Calculated properties

## Ni2GaAl [P4/mmm]
r²SCAN results
mean atomic volume: 12 Å³/atom

## FeRhF6 [R-3, rhombohedral]
r²SCAN results
C44: 62.29 GPa
maximum site-projected spin moment: 4.114 μB
VRH Poisson's ratio: 0.153
longitudinal wave velocity of the polycrystalline aggregate: 4.406 km/s
polycrystalline transverse sound velocity: 2.821 km/s
Debye temperature derived from elastic moduli: 401.5 K

## Ga2Al2N3As [P3m1, trigonal], at 5 GPa
r²SCAN results
remark: without LO-TO splitting
highest phonon wavenumber at q = 0 (without LO–TO splitting): 721 cm-1

## CdGaAlSSe3 [P1, triclinic], (001) plane strained biaxially by -1%
WC results
calculated energy gap: 1.9 eV